According to HSE06-D3(BJ)//r2SCAN+rVV10, tetrakis(dimethylamido)hafnium adsorbed on a full inhibitor layer of HCOOH (bound by HCOOH + OH* → CHO2* + H2O; 4.1 per nm²), less one molecule per cell, on a-SiO₂ (4.1 OH/nm²) (supercell area of 1.45 nm²) (remark: not checked against measurements; one patch of a glass that a learned potential made; the slab has a lower form) has a non-dissociative adsorption energy (negative if bound) of -0.98 eV.
At the rev-vdW-DF2//r2SCAN+rVV10 level, Mo(CO)6 adsorbed on a full inhibitor layer of butanal (bound by butanal → C4H8O*; 0.9 per nm²) on a-Si₃N₄ slab terminated by NH₂ (4.3 nm⁻²) and NH (4.3 nm⁻²) (supercell area of 1.16 nm²) (remark: not checked against measurements; one patch of a glass that a learned potential made; the slab has a lower form) shows a non-dissociative adsorption energy (negative if bound) of -0.46 eV.
According to rev-vdW-DF2//r2SCAN+rVV10, bis(diethylamino)silane adsorbed on a full inhibitor layer of (dimethylamino)trimethylsilane (bound by SiMe3(NMe2) → SiC5H14N* + ½ H2; 2.0 per nm²), less one molecule per cell, on W (110), bare (supercell area of 1.48 nm²) (remark: not checked against measurements) has a non-dissociative adsorption energy (negative if bound) of -3.18 eV.
At the optB88-vdW//r2SCAN+rVV10 level, bis(ethylcyclopentadienyl)ruthenium adsorbed on a full inhibitor layer of thiophene (bound by thiophene → C4H4S*; 2.5 per nm²) on bare Ru(0001) (1.57 nm² cell) (remark: not checked against measurements) shows a non-dissociative adsorption energy (negative if bound) of -1.14 eV.